Calculated properties

Within SCAN+rVV10, the (100) surface of CaRh2Si2 (I4/mmm) (8.1 Å film) (remark: doubtful: it includes the strain energy of another functional's geometry) is found to have a γ_surf of 2.0 J/m^2.
Within DFT (PBEsol), trigonal CoPt2Ni3 (P-3m1, no. 164) (remark: without LO-TO splitting) is found to have a maximum zone-center phonon frequency (no LO-TO splitting) of 287 cm^-1.
the (11-20) trigonal HgSbP surface (P3m1, no. 156) (thickness t = 3.8 Å) was studied in N12-SX, where its calculated direct band gap equals 1.382 eV.
the (11-20) hexagonal ScInAl surface (P-6m2, no. 187) (thickness t = 13.9 Å) was studied in r2SCAN meta-GGA, where its DOS within ~0.2 eV of EF equals 0.472 states/eV per atom.
the (010) monoclinic IrSbP surface (P21/c, no. 14) (thickness t = 12.3 Å) was studied in TPSS, where its calculated direct band gap equals 0.386 eV.
Within r2SCAN+D3(BJ)-ATM, V_O^{0} (next to 2 Ge and 1 Sc) in monoclinic Sc4GeO8 (C2/m, no. 12) (relative to the pure elements, supercell of 26 atoms) (remark: doubtful: it includes the strain energy of another functional's geometry) is found to have an E_f of 4.7 eV.
Within DFT (PBEsol), the (10-10) trigonal Li3SmBi2 surface (P-3m1, no. 164) (thickness t = 8.1 Å) is found to have a vacuum work function of 3.9 eV.
Within r2SCAN meta-GGA, Cu_i^{0} in tetragonal PdAu6Cu (P4/mmm, no. 123) (relative to the pure elements, supercell of 32 atoms) is found to have an E_f of 2.1 eV.